polar orthorhombic (Pca21) HfO2 with La on 6.25% of the cation sites and compensating vacancies on 1.56% of the O sites, with the dopants filling adjacent cation planes in turn, normal to the polar phase's c axis, stress-free, Hf30La2O63 cell, single domain, axis 1 the long one and 3 along the polarization as counted from fluorite by HSE06 hybrid DFT (remark: not checked against measurements) → elastic constant C44 91 GPa, elastic constant C55 82 GPa, elastic constant C66 119 GPa
Y- and W-codoped o-HfO₂ (Pca2₁), Y at 6.25% and W at 3.12% of the cation sublattice, cell and ions relaxed to zero stress, single Hf₂₉Y₂WO₆₄ SQS cell, single-domain state, 1 along the long axis, 3 along P measured from the fluorite phase by DFT (PBEsol) (remark: not checked against measurements) → elastic constant C44 88 GPa, elastic constant C55 87 GPa, elastic constant C66 126 GPa
vacancy-compensated Lu-doped Pca2₁ HfO₂, Lu on 6.25% of cation sites and vacancies on 1.56% of O sites, coherently strained (111) film, 0% biaxial, disorder represented by one Hf₃₀Lu₂O₆₃ quasirandom cell, single ferroelectric domain, 1-axis long, 3-axis parallel to the fluorite-referenced polarization by r²SCAN+rVV10 (remark: not checked against measurements) → elastic constant C44 92 GPa, elastic constant C55 89 GPa, elastic constant C66 127 GPa
Hf₀.₅Zr₀.₅O₂ (polar orthorhombic, Pca2_1) co-doped with Ga on 3.12% and Sc on 3.12% of cation sites, with charge-compensating vacancies on 1.56% of the O sublattice, cell and ions relaxed to zero stress, single Hf₁₅Zr₁₅GaScO₆₃ SQS cell, single-domain state, 1 along the long axis, 3 along P measured from the fluorite phase by r²SCAN+rVV10 (remark: not checked against measurements) → elastic constant C44 80 GPa, elastic constant C55 79 GPa, elastic constant C66 117 GPa
Al- and P-codoped o-Hf₀.₅Zr₀.₅O₂ (Pca2₁), Al at 6.25% and P at 6.25% of the cation sublattice, cell and ions relaxed to zero stress, single Hf₁₄Zr₁₄Al₂P₂O₆₄ SQS cell, single-domain state, 1 along the long axis, 3 along P measured from the fluorite phase by HSE06 hybrid DFT (remark: not checked against measurements) → elastic constant C44 80 GPa, elastic constant C55 50 GPa, elastic constant C66 81 GPa
vacancy-compensated Gd-doped Pca2₁ Hf₀.₇₅Zr₀.₂₅O₂, Gd on 12.5% of cation sites and vacancies on 3.12% of O sites, cell and ions relaxed to zero stress, single Hf₂₁Zr₇Gd₄O₆₂ SQS cell, single-domain state, 1 along the long axis, 3 along P measured from the fluorite phase by HSE06 hybrid DFT (remark: not checked against measurements) → elastic constant C44 78 GPa, elastic constant C55 58 GPa, elastic constant C66 99 GPa
polar orthorhombic (Pca21) ZrO2 with La on 3.12% of the cation sites and H on 1.56% of the anion sites, stress-free, one quasi-random Zr31LaO63H cell, single domain, axis 1 the long one and 3 along the polarization as counted from fluorite by r2SCAN meta-GGA (remark: not checked against measurements) → elastic constant C44 85 GPa, elastic constant C55 80 GPa, elastic constant C66 115 GPa
Pca2_1 HfO₂ with 12.5 cat.% La filling consecutive cation layers one by one along the a axis and compensating V_O on 3.12% of O sites, 0 GPa, relaxed Hf₂₈La₄O₆₂ supercell, single domain, 1-axis on the long axis, 3-axis on the polarization vector as defined from cubic fluorite by r2SCAN meta-GGA (remark: not checked against measurements) → elastic constant C44 75 GPa, elastic constant C55 71 GPa, elastic constant C66 96 GPa